First-principles data

According to r2SCAN+D4, UWO₆ in P4, no. 75 has a ρ_calc of 6.96 g/cc.

At the DFT (r2SCAN) level, YbZn26OS26 in P1 shows a ρ_calc of 4.29 g/cc, an E_compound − E_competing phases of 33 meV/atom and a cohesive energy (E_coh) of 3.26 eV per atom.

According to DFT (r2SCAN), Pd₂Bi in I4/mmm, no. 139 has a ρ_calc of 12.56 g/cc, an E_compound − E_competing phases of 31 meV/atom, a cohesive energy (E_coh) of 3.73 eV per atom and a density of states at the Fermi level of 0.39 per eV per atom.

According to DFT (r2SCAN), Hf₂WC₃ in C2/m, no. 12 has a ρ_calc of 13.75 g/cc, an E_compound − E_competing phases of 83 meV/atom, a cohesive energy (E_coh) of 7.96 eV per atom and a density of states at the Fermi level of 0.27 per eV per atom.

At the DFT (r2SCAN) level, U₂Co₃Ge in P6₃/mmc, no. 194 shows a ρ_calc of 13.81 g/cc, an E_compound − E_competing phases of -17 meV/atom, a cohesive energy (E_coh) of 5.10 eV per atom and a density of states at the Fermi level of 0.97 per eV per atom.

At the DFT (r2SCAN) level, V3W3Si2 in R32 shows a ρ_calc of 11.49 g/cc, an E_compound − E_competing phases of -10 meV/atom, a cohesive energy (E_coh) of 6.31 eV per atom and a density of states at the Fermi level of 0.37 per eV per atom.

At the DFT (r2SCAN) level, BaYPd2 in Pmmn shows a ρ_calc of 6.76 g/cc, an E_compound − E_competing phases of 43 meV/atom, a cohesive energy (E_coh) of 4.30 eV per atom and a density of states at the Fermi level of 0.68 per eV per atom.

At the DFT (r2SCAN) level, Hf5GaSn3 in P63/mcm shows a ρ_calc of 11.77 g/cc, an E_compound − E_competing phases of -57 meV/atom, a cohesive energy (E_coh) of 5.47 eV per atom and a density of states at the Fermi level of 0.53 per eV per atom.

At the r2SCAN+rVV10 level, Y₂NiBr in Pnma, no. 62 shows a ρ_calc of 5.18 g/cc, an E_compound − E_competing phases of 56 meV/atom, a cohesive energy (E_coh) of 4.65 eV per atom and a density of states at the Fermi level of 0.70 per eV per atom.

At the DFT (r2SCAN) level, Mg2Au3TaO6 in C2/m shows a ρ_calc of 9.85 g/cc, an E_compound − E_competing phases of 37 meV/atom and a cohesive energy (E_coh) of 5.16 eV per atom.

According to DFT (PBEsol), RePt₃B in P3̄m1, no. 164 has a ρ_calc of 19.69 g/cc and a density of states at the Fermi level of 1.22 per eV per atom.

According to DFT (r2SCAN), ScZrPt in Fmmm, no. 69 has a ρ_calc of 8.92 g/cc, an E_compound − E_competing phases of 94 meV/atom, a cohesive energy (E_coh) of 5.98 eV per atom and a density of states at the Fermi level of 0.65 per eV per atom.

According to DFT (r2SCAN), EuGaSiH in P3m1, no. 156 has a ρ_calc of 6.00 g/cc, an E_compound − E_competing phases of -5 meV/atom, a cohesive energy (E_coh) of 3.56 eV per atom and a density of states at the Fermi level of 0.07 per eV per atom.

According to DFT (r2SCAN), Ba₂Ca₂Ti₂O₇(O₂) in Pc, no. 7 has a ρ_calc of 4.74 g/cc, an E_compound − E_competing phases of 47 meV/atom and a cohesive energy (E_coh) of 5.97 eV per atom.

At the r2SCAN+rVV10 level, CsRaPt4 in F-43m shows a ρ_calc of 14.58 g/cc, an E_compound − E_competing phases of 55 meV/atom, a cohesive energy (E_coh) of 4.89 eV per atom and a density of states at the Fermi level of 0.31 per eV per atom.

According to r2SCAN+rVV10, ordered Hg₀.₅Cd₀.₂₅Zn₀.₂₅S in Pm, no. 6 has a ρ_calc of 6.18 g/cc and a cohesive energy (E_coh) of 2.62 eV per atom.

At the DFT (PBE) level, ZrNi2As in Fm-3m shows a ρ_calc of 8.13 g/cc, an E_compound − E_competing phases of 312 meV/atom, a cohesive energy (E_coh) of 5.05 eV per atom and a density of states at the Fermi level of 0.42 per eV per atom.

According to DFT (LDA), MgNiSi in Pnma, no. 62 has a ρ_calc of 4.54 g/cc and a density of states at the Fermi level of 0.35 per eV per atom.

At the DFT (r2SCAN) level, Rb4KF5 in I4/m shows a ρ_calc of 3.65 g/cc, an E_compound − E_competing phases of 5 meV/atom and a cohesive energy (E_coh) of 3.70 eV per atom.

At the r2SCAN+rVV10 level, MgSn2O5 in Cmcm shows a ρ_calc of 5.50 g/cc, an E_compound − E_competing phases of 69 meV/atom and a cohesive energy (E_coh) of 5.03 eV per atom.

At the DFT (r2SCAN) level, TiTa₂Al₂C₄ in R3̄m, no. 166 shows a ρ_calc of 8.12 g/cc, a cohesive energy (E_coh) of 7.01 eV per atom and a density of states at the Fermi level of 0.248 per eV per atom.

At the DFT (r2SCAN) level, Sr₁₃Ti₁₂GeO₃₉ in R3̄, no. 148 shows a ρ_calc of 5.20 g/cc, an E_compound − E_competing phases of 2 meV/atom and a cohesive energy (E_coh) of 6.37 eV per atom.

At the r2SCAN+rVV10 level, AsClF₄ in P1, no. 1 shows a ρ_calc of 2.89 g/cc, an E_compound − E_competing phases of 44 meV/atom and a cohesive energy (E_coh) of 3.25 eV per atom.

At the DFT (r2SCAN) level, CuBe2 in Fd-3m shows a ρ_calc of 5.12 g/cc, an E_compound − E_competing phases of -33 meV/atom, a cohesive energy (E_coh) of 3.98 eV per atom and a density of states at the Fermi level of 0.15 per eV per atom.